Calculations on bis(cyclopentadienyl)cobalt adsorbed on a full inhibitor layer of acetic acid (bound by AcOH + OH* → C2H3O2* + H2O; 0.7 per nm²) on SiOCH, modeled as methylated amorphous SiO2 with 2.8 Si-CH3 and 1.4 OH per nm² (1.45 nm² cell) with transition-state theory on r2SCAN+rVV10 (remark: not checked against measurements; one patch of a glass that a learned potential made; the slab may have a lower form; with estimated vibrations) yield an activation energy of non-dissociative desorption at 250 °C (Arrhenius) of 0.48 eV, a log10 of the pre-exponential factor for molecular desorption in s⁻¹ at 250 °C of 16.2, a log10 of the rate coefficient for molecular desorption in s⁻¹ at 150 °C of 10.5, a log10 of the rate coefficient for molecular desorption in s⁻¹ at 250 °C of 11.6 and a log10 of the rate coefficient for molecular desorption in s⁻¹ at 350 °C of 12.3.